DFT results

With PBE0-D3(BJ)//ωB97X-D3(BJ), we obtain for gas-phase negative ion formation via e⁻ + CoH2F → CoH2⁻ + F (remark: not checked against measurements; a ground state's spin is unsure; a species has a lower, rearranged form) a thermochemical threshold Eth(0 K) of 1.63 eV. With r2SCAN-D4//ωB97X-D3(BJ), we obtain for the gas-phase dissociative ionization e⁻ + MgH2 → MgH⁺ + H + 2 e⁻ (remark: not checked against measurements) a thermochemical threshold Eth(0 K) of 9.93 eV. Calculations on the gas-phase dissociative electron attachment e⁻ + AlH(NHtBu) → AlH + NHtBu⁻ with B2GP-PLYP-D3(BJ)//ωB97X-D3(BJ) (remark: not checked against measurements) yield a thermochemical threshold Eth(0 K) of 2.14 eV. With B2GP-PLYP-D3(BJ)//ωB97X-D3(BJ), we obtain for the gas-phase electron-impact dissociative ionization GeH2(NH2)2 + e⁻ → H⁺ + GeH(NH2)2 + 2e⁻ (remark: not checked against measurements) a thermochemical threshold Eth(0 K) of 16.96 eV. Calculations on the gas-phase electron-impact dissociative ionization TaOF3 + e⁻ → F⁺ + TaOF2 + 2e⁻ with CCSD(T)//ωB97X-D3(BJ) (remark: not checked against measurements) yield a thermochemical threshold Eth(0 K) of 23.85 eV. With CCSD(T)//ωB97X-D3(BJ), we obtain for the gas-phase dissociative ionization e⁻ + GaF(NH2) → GaF + NH2⁺ + 2 e⁻ (remark: not checked against measurements) a thermochemical threshold Eth(0 K) of 12.32 eV. With r2SCAN-D4//ωB97X-D3(BJ), we obtain for the gas-phase ion-pair formation e⁻ + Fe(CO)4(CNMe) → Fe(CO)4⁺ + CNMe⁻ (as loosely held pieces) + e⁻ (CNMe: methyl isocyanide) (remark: not checked against measurements; the double hybrid and the other functionals disagree; a ground state's spin is unsure) a thermochemical threshold Eth(0 K) of 9.90 eV. Calculations on the gas-phase DEA channel Hf(SH)2 + e⁻ → Hf(SH) + SH⁻ with B2GP-PLYP-D3(BJ)//ωB97X-D3(BJ) (remark: not checked against measurements; spin-contaminated) yield a thermochemical threshold Eth(0 K) of 1.99 eV. With B2GP-PLYP-D3(BJ)//ωB97X-D3(BJ), we obtain for the gas-phase dissociative electron attachment e⁻ + GaCl2(Me-amd) → GaCl2⁻ + Me-amd (Me-amd: N,N'-dimethylacetamidinato) (remark: not checked against measurements) a thermochemical threshold Eth(0 K) of 1.31 eV. Calculations on the gas-phase ion-pair formation e⁻ + YMe3 → YMe2⁺ + CH3⁻ + e⁻ with PBE0-D3(BJ)//ωB97X-D3(BJ) (remark: not checked against measurements) yield a thermochemical threshold Eth(0 K) of 8.49 eV. With r2SCAN-D4//ωB97X-D3(BJ), we obtain for the gas-phase electron-impact dissociative ionization SbCl3(NH3) + e⁻ → NH3⁺ + SbCl3 + 2e⁻ (remark: not checked against measurements) a thermochemical threshold Eth(0 K) of 10.36 eV. Calculations on the gas-phase dissociative ionization e⁻ + TaOF2 → TaOF + F⁺ + 2 e⁻ with B2GP-PLYP-D3(BJ)//ωB97X-D3(BJ) (remark: not checked against measurements) yield a thermochemical threshold Eth(0 K) of 24.11 eV. With r2SCAN-D4//ωB97X-D3(BJ), we obtain for the gas-phase dissociative electron attachment e⁻ + Al(tBu)3 → Al(tBu)2 + tBu⁻ (remark: not checked against measurements) a thermochemical threshold Eth(0 K) of 2.66 eV. Calculations on the gas-phase dissociative electron attachment e⁻ + SnMe(NH2)2 → SnMe(NH2) + NH2⁻ with PBE0-D3(BJ)//ωB97X-D3(BJ) (remark: not checked against measurements) yield a thermochemical threshold Eth(0 K) of 1.08 eV. Calculations on the gas-phase dissociative ionization e⁻ + Mo(MeCp)(CO)2(NO) → Mo(CO)2(NO) + MeCp⁺ + 2 e⁻ with r2SCAN-D4//ωB97X-D3(BJ) (remark: not checked against measurements; the double hybrid and the other functionals disagree; a ground state's spin is unsure) yield a thermochemical threshold Eth(0 K) of 12.61 eV. Calculations on the gas-phase dissociative electron attachment e⁻ + SiMe2(NH2)2 → SiMe2(NH2) + NH2⁻ with PBE0-D3(BJ)//ωB97X-D3(BJ) (remark: not checked against measurements) yield a thermochemical threshold Eth(0 K) of 3.93 eV. With CCSD(T)//ωB97X-D3(BJ), we obtain for dissociative electron attachment to gas-phase CF3OCF=CF2 forming CF3OCCF2⁻ + F (parent molecule: perfluoro(methyl vinyl ether)) (remark: not checked against measurements) a thermochemical threshold Eth(0 K) of 2.42 eV. Calculations on the gas-phase dissociative electron attachment e⁻ + SiH2(OMe) → SiH2⁻ + OCH3 with B2GP-PLYP-D3(BJ)//ωB97X-D3(BJ) (remark: not checked against measurements) yield a thermochemical threshold Eth(0 K) of 2.78 eV. Calculations on the ScCl2(CO)⁺ + Cl + 2e⁻ channel in electron ionization of gaseous ScCl3(CO) with PBE0-D3(BJ)//ωB97X-D3(BJ) (remark: not checked against measurements) yield a thermochemical threshold Eth(0 K) of 11.85 eV. With ωB97M-V//ωB97X-D3(BJ), we obtain for the gas-phase ion-pair formation e⁻ + BMe2(NEt2) → BMe2⁻ + NEt2⁺ (rearranged) + e⁻ (remark: not checked against measurements) a thermochemical threshold Eth(0 K) of 10.34 eV. With ωB97M-V//ωB97X-D3(BJ), we obtain for the gas-phase dissociative electron attachment e⁻ + Mo(EtCp)(NO) → Mo(EtCp) + NO⁻ (remark: not checked against measurements; a ground state's spin is unsure) a thermochemical threshold Eth(0 K) of 3.14 eV. Calculations on the gas-phase dissociative electron attachment e⁻ + SnF4(PMe3) → SnF4⁻ + PMe3 with PBE0-D3(BJ)//ωB97X-D3(BJ) (remark: not checked against measurements) yield a thermochemical threshold Eth(0 K) of -0.99 eV. With B2GP-PLYP-D3(BJ)//ωB97X-D3(BJ), we obtain for the gas-phase ion-pair dissociation e⁻ + ZrCl3Br → ZrCl3⁺ + Br⁻ + e⁻ (remark: not checked against measurements) a thermochemical threshold Eth(0 K) of 8.90 eV. With PBE0-D3(BJ)//ωB97X-D3(BJ), we obtain for dissociative electron capture by gaseous InH(OH2) to form the InH⁻ anion and neutral H2O (remark: not checked against measurements) a thermochemical threshold Eth(0 K) of -0.10 eV. Calculations on the gas-phase dissociative electron attachment e⁻ + SnF(NH2)2 → SnF(NH2) + NH2⁻ with B2GP-PLYP-D3(BJ)//ωB97X-D3(BJ) (remark: not checked against measurements) yield a thermochemical threshold Eth(0 K) of 0.40 eV. With PBE0-D3(BJ)//ωB97X-D3(BJ), we obtain for the gas-phase dissociative ionization e⁻ + Ru(Me-amd)2(CO)2 → Ru(Me-amd)2(CO)⁺ + CO + 2 e⁻ (Me-amd: N,N'-dimethylacetamidinato) (remark: not checked against measurements) a thermochemical threshold Eth(0 K) of 8.12 eV. With r2SCAN-D4//ωB97X-D3(BJ), we obtain for the gas-phase dissociative ionization e⁻ + BCl2Br → BCl2 + Br⁺ + 2 e⁻ (remark: not checked against measurements) a thermochemical threshold Eth(0 K) of 15.98 eV. With B2GP-PLYP-D3(BJ)//ωB97X-D3(BJ), we obtain for the gas-phase dissociative ionization e⁻ + SnMe3(OH) → SnMe2(OH) + CH3⁺ + 2 e⁻ (remark: not checked against measurements) a thermochemical threshold Eth(0 K) of 12.64 eV. Calculations on the gas-phase ion-pair formation e⁻ + SnH2(iPr) → SnH2⁻ + iPr⁺ + e⁻ with r2SCAN-D4//ωB97X-D3(BJ) (remark: not checked against measurements) yield a thermochemical threshold Eth(0 K) of 7.41 eV. With B2GP-PLYP-D3(BJ)//ωB97X-D3(BJ), we obtain for the gas-phase electron-impact dissociative ionization WOS + e⁻ → O⁺ + WS + 2e⁻ (remark: not checked against measurements; a ground state's spin is unsure; spin-contaminated) a thermochemical threshold Eth(0 K) of 20.86 eV. Calculations on the gas-phase ion-pair dissociation e⁻ + InCl2(NH3) → InCl(NH3)⁺ + Cl⁻ + e⁻ with B2GP-PLYP-D3(BJ)//ωB97X-D3(BJ) (remark: not checked against measurements) yield a thermochemical threshold Eth(0 K) of 6.87 eV. With CCSD(T)//ωB97X-D3(BJ), we obtain for the gas-phase dissociative electron attachment e⁻ + Ti(OEt) → Ti + OEt⁻ (remark: not checked against measurements; a ground state's spin is unsure) a thermochemical threshold Eth(0 K) of 2.24 eV.